Calculated properties

orthorhombic SnS in Cmcm, CB electrons | r2SCAN + SOC (remark: The undoped crystal's own electrons and holes change the coefficient by 10 μV/K or more up to 10¹⁸ per cm³ at 900 K, and the second set's often at heavier doping and lower temperature too. Those values hang on the gap, and on giving electrons and holes the same relaxation time. r2SCAN usually makes a gap too narrow. HSE06 gives these bands a gap of 1.31 eV) | 900 K Seebeck coefficient when doped to 1e+18 carriers per cubic centimeter: -498 μV K⁻¹ | 900 K Seebeck coefficient when doped to 1e+19 carriers per cubic centimeter: -405 μV K⁻¹ | 900 K Seebeck coefficient when doped to 1e+20 carriers per cubic centimeter: -217 μV K⁻¹ | 900 K Seebeck coefficient when doped to 1e+21 carriers per cubic centimeter: -87 μV K⁻¹
cubic Lu2Ta2O7 in Fd-3m, hole carriers | HSE06 + SOC | 900 K Seebeck coefficient when doped to 1e+18 carriers per cubic centimeter: 36 μV K⁻¹ | 900 K Seebeck coefficient when doped to 1e+19 carriers per cubic centimeter: 38 μV K⁻¹ | 900 K Seebeck coefficient when doped to 1e+20 carriers per cubic centimeter: 52 μV K⁻¹ | 900 K Seebeck coefficient when doped to 1e+21 carriers per cubic centimeter: 44 μV K⁻¹
GeSi3O8 in P3221, holes | HSE06 + SOC (remark: The holes are so heavy that they may hop rather than move in bands, which the calculation assumes) | 900 K Seebeck coefficient when doped to 1e+18 carriers per cubic centimeter: 883 μV K⁻¹ | 900 K Seebeck coefficient when doped to 1e+19 carriers per cubic centimeter: 685 μV K⁻¹ | 900 K Seebeck coefficient when doped to 1e+20 carriers per cubic centimeter: 486 μV K⁻¹ | 900 K Seebeck coefficient when doped to 1e+21 carriers per cubic centimeter: 288 μV K⁻¹
monoclinic RbVO2(SO4)·3H2O in P2_1, hole carriers | r2SCAN + SOC (remark: The holes are so heavy that they may hop rather than move in bands, which the calculation assumes) | 900 K Seebeck coefficient when doped to 1e+18 carriers per cubic centimeter: 883 μV K⁻¹ | 900 K Seebeck coefficient when doped to 1e+19 carriers per cubic centimeter: 684 μV K⁻¹ | 900 K Seebeck coefficient when doped to 1e+20 carriers per cubic centimeter: 486 μV K⁻¹ | 900 K Seebeck coefficient when doped to 1e+21 carriers per cubic centimeter: 287 μV K⁻¹
orthorhombic NiP in Pbca, hole carriers | r2SCAN + SOC (remark: The undoped crystal's own electrons and holes change the coefficient by 10 μV/K or more up to 10²¹ per cm³ at 300 K, up to 10²¹ at 600 K and up to 10²¹ at 900 K, and the second set's often at heavier doping and lower temperature too. Those values, of which some even have their sign reversed, hang on the overlap, and on giving electrons and holes the same relaxation time. r2SCAN can close a real gap. HSE06 gives these bands no gap) | 900 K Seebeck coefficient when doped to 1e+18 carriers per cubic centimeter: -12 μV K⁻¹ | 900 K Seebeck coefficient when doped to 1e+19 carriers per cubic centimeter: -12 μV K⁻¹ | 900 K Seebeck coefficient when doped to 1e+20 carriers per cubic centimeter: -11 μV K⁻¹ | 900 K Seebeck coefficient when doped to 1e+21 carriers per cubic centimeter: -5 μV K⁻¹
triclinic SrC2O4·H2O in P-1, hole carriers | HSE06 + SOC (remark: The holes are so heavy that they may hop rather than move in bands, which the calculation assumes) | 900 K Seebeck coefficient when doped to 1e+18 carriers per cubic centimeter: 847 μV K⁻¹ | 900 K Seebeck coefficient when doped to 1e+19 carriers per cubic centimeter: 649 μV K⁻¹ | 900 K Seebeck coefficient when doped to 1e+20 carriers per cubic centimeter: 450 μV K⁻¹ | 900 K Seebeck coefficient when doped to 1e+21 carriers per cubic centimeter: 251 μV K⁻¹
tetragonal Ag3VO4 in I-42m, hole carriers | HSE06 + SOC | 900 K Seebeck coefficient when doped to 1e+18 carriers per cubic centimeter: 800 μV K⁻¹ | 900 K Seebeck coefficient when doped to 1e+19 carriers per cubic centimeter: 602 μV K⁻¹ | 900 K Seebeck coefficient when doped to 1e+20 carriers per cubic centimeter: 404 μV K⁻¹ | 900 K Seebeck coefficient when doped to 1e+21 carriers per cubic centimeter: 209 μV K⁻¹
cubic Ba2SrSeO6 in Fm-3m, CB electrons | HSE06 + SOC | 900 K Seebeck coefficient when doped to 1e+18 carriers per cubic centimeter: -581 μV K⁻¹ | 900 K Seebeck coefficient when doped to 1e+19 carriers per cubic centimeter: -386 μV K⁻¹ | 900 K Seebeck coefficient when doped to 1e+20 carriers per cubic centimeter: -213 μV K⁻¹ | 900 K Seebeck coefficient when doped to 1e+21 carriers per cubic centimeter: -111 μV K⁻¹